Computed values

Q: What does PET-OMat-S (machine-learned potential) give for WCrB2 (Amm2)?
A: The volume per atom is 9.5 Å³/atom.

Task: estimate the r2SCAN result for CoAu3 (R-3m).
Answer: volume per atom 16.3 Å³/atom

Task: estimate the HISS+SOC result for Pd7Li (Fm-3m).
Answer: volume per atom 14.6 Å³/atom

Task: estimate the MACE-MPA-0 (machine-learned potential) result for BaLaRuO4 (I4mm).
Answer: volume per atom 15.0 Å³/atom